compound & system & functional & remark & result \\
\hline
bare Ru(0001) & reaction HfCp(NMe2)3 → C11H22HfN3* + H* (by C-H scission; HfCp(NMe2)3 = (cyclopentadienyl)tris(dimethylamido)hafnium) at a full inhibitor layer of 1,3-dimethylimidazol-2-ylidene (bound by IMe → C5H7N2* + ½ H2; 3.8 per nm²), less one molecule per cell,, 1.57 nm² cell, gas at 10 Pa & transition-state theory on optB88-vdW//r²SCAN+rVV10 & not checked against measurements; a product has no bond to the surface, and might desorb; with estimated vibrations & log10(k_−1/s⁻¹) for the reverse step at 250 °C 9.1 \\
clean W(110) surface & reaction MoO2Cl2 → MoO2Cl* + Cl* at a full inhibitor layer of (dimethylamino)trimethylsilane (bound by SiMe3(NMe2) → SiC5H14N* + ½ H2; 2.0 per nm²), 1.48 nm² cell, gas at 10 Pa & transition-state theory on r²SCAN+rVV10 & not checked against measurements; with estimated vibrations & log10(k_−1/s⁻¹) for the reverse step at 400 °C 11.4; lg of the reactive collision probability at the surface at 400 °C 0.0 \\
bare TiN(100) surface & reaction [C4H4N]* + Ru(tmm)(CO)3 → [C4H4N]Ru(tmm)(CO)2* + CO (Ru(tmm)(CO)3 = tricarbonyl(trimethylenemethane)ruthenium) at a full inhibitor layer of pyrrole (bound by pyrrole → C4H4N* + ½ H2; 3.9 per nm²), 1.78 nm² cell, gas at 10 Pa & transition-state theory on optB88-vdW//r²SCAN+rVV10 & not checked against measurements; a higher saddle may lie on the way; from a constrained structure, not a true saddle; other bonds change too; with estimated vibrations & log10(k_−1/s⁻¹) for the reverse step at 250 °C 3.2 \\
amorphous Si$_{3}$N$_{4}$ film surface with NH$_{2}$ and NH site densities of 4.3 and 4.3 nm⁻², respectively & reaction N-H* + GeCl4 → N-GeCl3* + HCl, 1.16 nm² cell, gas at 10 Pa & transition-state theory on HSE06-D3(BJ)//r²SCAN+rVV10 & r2SCAN+rVV10 missed its lab check on sticking probabilities; its edge-sharing tetrahedra may be unusually reactive; one patch of a glass that a learned potential made; the adsorbed by-product has given its proton to another atom; the slab has a lower form & log10(k_−1/s⁻¹) for the reverse step at 250 °C 10.6 \\
clean Mo(110) surface & reaction C4H11OSi* + H2 → SiMe3(OMe) + H* at a full inhibitor layer of methoxytrimethylsilane (bound by SiMe3(OMe) → SiC4H11O* + ½ H2; 2.6 per nm²), 1.54 nm² cell, gas at 10 Pa & transition-state theory on r²SCAN+rVV10 & this method missed its lab check on layers' densities and losses; a barrierless path may exist; a higher saddle may lie on the way; a lower path may exist; the saddle covers only part of the step & log10(k_−1/s⁻¹) for the reverse step at 250 °C 8.6; lg of the reactive collision probability at the surface at 250 °C -3.5 \\
amorphous Ta2O5 with 4.7 OH per nm² & reaction O-H* + Hf(NMe2)4 → O-Hf(NMe2)3* + HNMe2 (Hf(NMe2)4 = tetrakis(dimethylamido)hafnium) at a full inhibitor layer of trimethoxy(propyl)silane (bound by Si(nPr)(OMe)3 + H* → SiC5H13O2* + CH4O; 1.6 per nm²), 1.27 nm² cell, gas at 10 Pa & transition-state theory on r²SCAN+rVV10 & not checked against measurements; one patch of a glass that a learned potential made; other bonds change too; the slab has a lower form; with estimated vibrations & log10(k_−1/s⁻¹) for the reverse step at 250 °C 7.5; lg of the reactive collision probability at the surface at 250 °C 0.0 \\
amorphous HfO$_{2}$ surface bearing 6.7 OH groups per nm² & reaction [C5H7O2]* + Hf(MeCp)2Me(OMe) → Me* + [C5H7O2]Hf(MeCp)2(OMe)* (Hf(MeCp)2Me(OMe) = methoxo(methyl)bis(methylcyclopentadienyl)hafnium) at a full inhibitor layer of acetylacetone (enol) (bound by Hacac + OH* → C5H7O2* + H2O; 3.3 per nm²), 1.19 nm² cell, gas at 10 Pa & transition-state theory on rev-vdW-DF2//r²SCAN+rVV10 & not checked against measurements; a product has no bond to the surface, and might desorb; an unconfirmed saddle; one patch of a glass that a learned potential made; with estimated vibrations & log10(k_−1/s⁻¹) for the reverse step at 250 °C -0.9 \\
bare C54-TiSi$_{2}$(001) slab & reaction RuCp2 → C10H9Ru* + H* (by C-H scission, with further changes of bonds; RuCp2 = bis(cyclopentadienyl)ruthenium), 1.57 nm² cell, gas at 10 Pa & transition-state theory on r²SCAN+rVV10 & this method missed its lab check on sticking probabilities; a higher saddle may lie on the way; other bonds change too; the slab has a lower form & log10(k_−1/s⁻¹) for the reverse step at 250 °C 2.7; lg of the reactive collision probability at the surface at 250 °C 0.0 \\
amorphous Al2O3 with 7.2 OH per nm² & reaction W(CO)6 → W(CO)5* + CO, 1.11 nm² cell, gas at 10 Pa & transition-state theory on rev-vdW-DF2//r²SCAN+rVV10 & this method missed its lab check on sticking probabilities; one patch of a glass that a learned potential made; other bonds change too; the slab has a lower form & log10(k_−1/s⁻¹) for the reverse step at 250 °C 6.7; lg of the reactive collision probability at the surface at 250 °C -12.0 \\
amorphous SiO$_{2}$ surface bearing 4.1 OH groups per nm² & reaction O-H* + GaCl3 → O-GaCl2* + HCl, 1.45 nm² cell, gas at 10 Pa & transition-state theory on HSE06-D3(BJ)//r²SCAN+rVV10 & r2SCAN+rVV10 missed its lab check on sticking probabilities; one patch of a glass that a learned potential made; the reference surface relaxed to a lower form; the slab has a lower form & log10(k_−1/s⁻¹) for the reverse step at 250 °C 12.2; lg of the reactive collision probability at the surface at 250 °C -0.5 \\
clean Cu(111) surface & reaction [C2F3O2]* + HfCp(NMe2)3 → NMe2* + [C2F3O2]Hf(C5H5)(NMe2)2* (HfCp(NMe2)3 = (cyclopentadienyl)tris(dimethylamido)hafnium) at a full inhibitor layer of CF3COOH (bound by CF3COOH → C2O2F3* + ½ H2; 6.1 per nm²), 1.48 nm² cell, gas at 10 Pa & transition-state theory on rev-vdW-DF2//r²SCAN+rVV10 & not checked against measurements; a surface atom is drawn up, over an unknown barrier; an unconfirmed saddle; its electronic state is in doubt; with estimated vibrations & log10(k_−1/s⁻¹) for the reverse step at 250 °C 6.1 \\
hydroxylated monoclinic ZrO$_{2}$ (-111) surface with a bridging OH density of 4.5 nm⁻² & reaction O-H* + HfCl4 → O-HfCl3* + HCl, 1.33 nm² cell, gas at 10 Pa & transition-state theory on ωB97M-V//r²SCAN+rVV10 & r2SCAN+rVV10 missed its lab check on sticking probabilities; a higher saddle may lie on the way; an unconfirmed saddle; the saddle covers only part of the step; the saddle may be that of another motion; with estimated vibrations & log10(k_−1/s⁻¹) for the reverse step at 250 °C 10.7; lg of the reactive collision probability at the surface at 250 °C 0.0 \\
Si(100)-(2×1), with one Cl on each dimer atom & reaction HfCl4 → HfCl4 (which only trades Cl with the surface, and is left with no bond to it), 1.18 nm² cell, gas at 10 Pa & transition-state theory on HSE06-D3(BJ)//r²SCAN+rVV10 & r2SCAN+rVV10 missed its lab check on sticking probabilities; a product has no bond to the surface, and might desorb & log10(k_−1/s⁻¹) for the reverse step at 250 °C 3.7 \\
bare Co(0001) & reaction MoO2Cl2 → MoO2Cl* + Cl* at a full inhibitor layer of 3-hexyne (bound by hexyne → C6H9* + ½ H2; 3.4 per nm²), less one molecule per cell,, 1.47 nm² cell, gas at 10 Pa & transition-state theory on optB88-vdW//r²SCAN+rVV10 & not checked against measurements; from a constrained structure, not a true saddle; the reference layer relaxed to a lower form; with estimated vibrations & log10(k_−1/s⁻¹) for the reverse step at 400 °C 12.8; log10 of the gross forward rate per site in s⁻¹ at 400 °C, not corrected for the reverse reaction 4.2 \\